| crystal | space group | functional | volume [Å³ per atom] |
|---|---|---|---|
| CdSc₂ | Cmcm, No. 63 | r2SCAN+SOC | 22.8 |